Simulation summary

lithium calcium bromide (Li2CaBr4) in C2/m, no. 12, (110)-oriented surface, film 8.1 angstroms in thickness | hybrid DFT (HSE06) | surface energy: 0.21 J/m²
magnesium indium selenide (MgIn2Se4) in I-42m, no. 121, (101)-oriented surface, film 20.7 angstroms in thickness | r2SCAN+SOC (remark: doubtful: it includes the strain energy of another functional's geometry) | surface energy: 0.49 J/m²
pyrite PdN2 in Pa-3, no. 205, (001)-oriented surface, film 12.1 angstroms in thickness | MACE-MPA-0 (machine-learned potential) (remark: doubtful: the cells may differ in a second way, such as a distortion that only some of them made, so their differences needn't come from the stated change) | surface energy: -0.86 J/m²
Ba-Rh-In compound BaRh2In9 in P6/mmm, no. 191, Pd-for-Rh substitution, 1/4 substitution | r2SCAN+SOC | substitution energy: 0.44 eV
ordered In0.5Al0.5P0.5Sb0.5 in Pmm2, no. 25, neutral missing In atom (site 1 of 3), 24-atom host supercell | DFT (r2SCAN) | mean outward shift of the defect site's first shell of neighbours: -0.528 Å | largest shift of a host atom: 0.584 Å
Pd-Au-Cu-In compound PdAu3Cu2In3 in P-62m, no. 189, (10-10)-oriented surface, film 19.8 angstroms in thickness | hybrid DFT (HSE06) | work function: 4.68 eV
GaAl3P3Bi in R3m, no. 160 | PET-OMAD-S (machine-learned potential) | bulk modulus: 67 GPa
YAlSn2 in P4/mmm, neutral Y-on-Al antisite, 32-atom cell, from the pure elements | MACE-MPA-0 (machine-learned potential) | formation energy: -0.95 eV